Computed values

Compound; Symmetry; System; Functional; Result
orthorhombic TaRh2; Cmmm, orthorhombic; -; HSE06; density of states within about 0.2 eV of the Fermi energy 0.315 states/eV per atom
hexagonal TiSTe; P63mc, hexagonal; -; LDA; density of states within about 0.2 eV of the Fermi energy 0.484 states/eV per atom
tetragonal Cu2GaZn3; P-4m2, tetragonal; -; PBEsol; "density of states within about 0.2 eV of the Fermi energy 0.317 states/eV per atom; isotropic shear modulus μ (Hill approximation) 23.17 GPa; aggregate Young's modulus Y (VRH) 64.23 GPa; C11 129.5 GPa; C12 70.23 GPa; C13 82.05 GPa"
hexagonal scandium monosulfide; P63/mmc, hexagonal; -; MS-B86bl; "density of states within about 0.2 eV of the Fermi energy 0.559 states/eV per atom; Fermi velocity averaged over the Fermi surface 4.258 10⁵ m/s"
cubic IrSn2; Fm-3m, cubic; -; PBEsol; "density of states within about 0.2 eV of the Fermi energy 0.441 states/eV per atom; Fermi velocity averaged over the Fermi surface 7.568 10⁵ m/s"
MgTi2C; R3m; -; WC; "density of states within about 0.2 eV of the Fermi energy 0.708 states/eV per atom; Fermi velocity averaged over the Fermi surface 2.672 10⁵ m/s"
HfNbGe2; Imm2; on the lattice of HfMoGe2; LDA; "density of states within about 0.2 eV of the Fermi energy 0.929 states/eV per atom; Fermi velocity averaged over the Fermi surface 2.210 10⁵ m/s"
tetragonal Sr2AuAl7; P-4m2, tetragonal; -; AM05; density of states within about 0.2 eV of the Fermi energy 0.256 states/eV per atom
trigonal BaPdPO6; P312, trigonal; -; r2SCAN+rVV10; density of states within about 0.2 eV of the Fermi energy 0.549 states/eV per atom
C15 NbCr2; -; +1.5% equibiaxial strain in (001), other strain components zero; r2SCAN; "density of states within about 0.2 eV of the Fermi energy 1.011 states/eV per atom; E(ε) − E(0) 9.623 meV/atom; average in-plane stress (σxx + σyy)/2 (tensile > 0) 7.234 GPa"
tetragonal WMoSn; I4/mmm, tetragonal; (001) plane strained biaxially by +0.5%; HSE12s; "density of states within about 0.2 eV of the Fermi energy 0.232 states/eV per atom; E(ε) − E(0) 1.093 meV/atom; average in-plane stress (σxx + σyy)/2 (tensile > 0) 1.952 GPa"
Mo2CrMn3; R-3m; +0.5% biaxial strain in the (0001) plane; r2SCAN+rVV10; "density of states within about 0.2 eV of the Fermi energy 1.357 states/eV per atom; E(ε) − E(0) 0.903 meV/atom; average in-plane stress (σxx + σyy)/2 (tensile > 0) 2.235 GPa"